DFT results

At the vdW-DF-cx level, a Sr2PtH6(1 1 0) slab (Cmce, No. 64) (slab thickness = 5.1 Å) (remark: doubtful: it includes the strain energy of another functional's geometry) shows a surface energy of 0.80 J/m2.
According to DFT-PBEsol, an AgCuSn(1 1 0) slab (F-43m, No. 216) (slab thickness = 6.4 Å) has a surface energy of 0.94 J/m2.
According to DFT-PBEsol, a BaSrPt(11-20) slab (P3m1, No. 156) (slab thickness = 4.4 Å) (remark: doubtful: this method may have relaxed the cell to another structure than the given one) has a surface energy of 0.57 J/m2.
According to DFT-PBEsol, a double perovskite Ba2HoTaO6(1 1 0) slab (slab thickness = 5.9 Å) has a surface energy of 1.25 J/m2.
At the PET-OMat-S (machine-learned potential) level, a Ca5Zn4Ga(1 0 1) slab (P4/mmm, No. 123) (slab thickness = 3.5 Å) shows a surface energy of 0.72 J/m2.
At the DFT-r2SCAN level, a Fe2Co3Ni2(1 0 0) slab (C2/m, No. 12) (slab thickness = 11.5 Å) shows a surface energy of 2.57 J/m2.
At the SevenNet-0 (machine-learned potential) level, an Au2Ag(0 0 1) slab (I4/mmm, No. 139) (slab thickness = 12.3 Å) shows a surface energy of 0.69 J/m2.
According to DFT-r2SCAN, a Hf2AlSi2(1 0 0) slab (Immm, No. 71) (slab thickness = 9.6 Å) has a surface energy of 1.84 J/m2.
At the DFT-HSE06 level, an InGa4NAs4(0 1 0) slab (Cm, No. 8) (slab thickness = 3.9 Å) (remark: doubtful: it includes the strain energy of another functional's geometry) shows a surface energy of 0.36 J/m2.
At the PET-MAD-S 1.6 (machine-learned potential) level, the (100) surface of HfAgGe2 (P4/nmm) (9.6 Å film) shows a surface energy of 1.66 J/m2.
According to DFT-PBEsol, a Ba2CdSb2(1 0 0) slab (Cmc21, No. 36) (slab thickness = 9.7 Å) has a surface energy of 0.69 J/m2.
At the PET-OMat-S (machine-learned potential) level, a Co2Ni3Al2(1 0 0) slab (C2/m, No. 12) (slab thickness = 3.7 Å) shows a surface energy of 2.21 J/m2.
At the SG4 level, a Ti6GeSi2(10-10) slab (P-62m, No. 189) (slab thickness = 17.8 Å) (remark: doubtful: it includes the strain energy of another functional's geometry) shows a surface energy of 2.62 J/m2.
At the MS1 level, a VMoP2(10-10) slab (P-3m1, No. 164) (slab thickness = 10.9 Å) shows a surface energy of 1.71 J/m2.
According to HSE03, the (11-20) surface of Sr2PdAl (R3m) (13.1 Å film) (remark: doubtful: it includes the strain energy of another functional's geometry) has a surface energy of 0.60 J/m2.
According to DFT (LDA), the (11-20) surface of CuInS2 (R3m) (5.8 Å film) (remark: doubtful: it includes the strain energy of another functional's geometry) has a surface energy of 0.56 J/m2.